Q: What does DD-PBE0 on HSE06 geometries give for a Ca substitutional on In (Ca_In) in bixbyite indium sesquioxide (charge 0, spin 1/2, on the In site with 6 O at a mean 2.18 Å, about C1 symmetry, nucleus: Ca with 6 O at 2.27 to 2.42 Å, part of the defect, 2.42 Å from the atom with the most spin) (remark: a lower, rearranged state exists; the isotropic part lacks core polarization)?
A: The isotropic ⁴³Ca hyperfine coupling a is 1.82 MHz and the axial ⁴³Ca hyperfine coupling b (A∥ = a + 2b) is -0.27 MHz.

Q: What does DD-PBE0 on HSE06 geometries give for interstitial Ca in diamond cubic Si in Fd-3m (charge +1, spin 1/2, about C3v symmetry, nucleus: Ca with 10 Si at 2.55 to 2.83 Å, part of the defect and with the most spin) (remark: probably depends on the cell's size; the isotropic part lacks core polarization)?
A: The isotropic ⁴³Ca hyperfine coupling a is -0.23 MHz and the axial ⁴³Ca hyperfine coupling b (A∥ = a + 2b) is -0.39 MHz.